compound & case & method & remark & result \\
\hline
Ga DB (3 N back-bonds) with Mg on the Ga site, SiO2 on polar Al0.25Ga0.75N, near-interface & depth 0.6 Å in Al0.25Ga0.75N from interface 1 between metal-polar (0001) Al0.25Ga0.75N and SiO2 & HSE06 & one site in one model; one charge is only metastable; includes a wider rearrangement of the stack; this method missed its lab check & ε(+1/0) − E_VBM, Al0.25Ga0.75N -0.05 eV \\
Si DB (N_3 back-bonds) with added O, Si3N4 on polar Al0.25Ga0.75N, near-interface & N-face (000-1) Al0.25Ga0.75N/a-Si3N4 interface 2, 1.0 Å into the Si3N4 & HISS & one site in one model; a metastable level in HSE06; a lower structure may be missing; the passivant also bonds to other atoms; the same calculation in HSE06 missed its lab check & ε(0/-1) − E_VBM, Al0.25Ga0.75N 1.55 eV \\